First-principles data

Compound; System; Theory; Remark; IR intensity per cell from the dynamic dipole normal to the surface [km/mol]
(101)-oriented alpha-cristobalite SiO2 with 4.9 Q3 Si-OH surface sites per nm²; band of the antisymmetric deformation of CH3 bonded to Si (6 modes per cell) at the reacting site before the step O-SiMe3* + HfCl4 → O-HfCl3* + SiMe3Cl (earlier: SiMe3(NMe2) binds at O-H and loses NMe2 as HNMe2), slab model with a cell area of 1.6 nm²; rev-vdW-DF2; not checked against measurements; 9.1
otherwise hydrogen-covered silicon (110) face; "band of the rock of SiH3 bonded to Si (mixed with the motion of the slab's own bonds; 2 modes per cell) at the reacting site after the step SiH3CH3(g) → SiH3* + CH3* (at two bonded surface atoms (bare Si and bare Si)), slab model with a cell area of 1.3 nm²"; r2SCAN+rVV10; "not checked against measurements; the product may have lower forms"; 1.0
β-Si3N4(0001) covered with NH2 (6.0 nm⁻²) and NH (6.0 nm⁻²); band of the symmetric N-H stretch of NH2 bonded to Si (one mode per cell) at the reacting site after the step N-H* + Hf(NEtMe)4 → N-Hf(NEtMe)3* + HNEtMe, slab model with a cell area of 1.5 nm²; PBEsol; "not checked against measurements; the product may have lower forms"; 1.4
bare amorphous InGaZnO4; band of the antisymmetric deformation of CH3 bonded to two Zn (2 modes per cell) at the reacting site after the step AlMe2* → AlMe* + Me* (earlier: AlMe3 monomer dissociates at its bond to Me), 1.2 nm² cell; rev-vdW-DF2; "not checked against measurements; one small patch, and a learned potential made the glass; the product may have lower forms"; 0.2